Simulation summary

[r2SCAN+rVV10] clean (111) facet of Cu, RuO4 adsorbed on a full inhibitor layer of diethyl sulfide (bound by Et2S → C4H9S* + ½ H2; 2.7 per nm²), less one molecule per cell,, in-plane cell area 1.48 nm²: closest approach of the molecule's O to any surface Cu atom = 1.98 angstrom, height of the precursor Ru atom above the topmost heavy atom of the undisturbed layer = -1.2 angstrom, Bader charge of the adsorbate = -2.12 e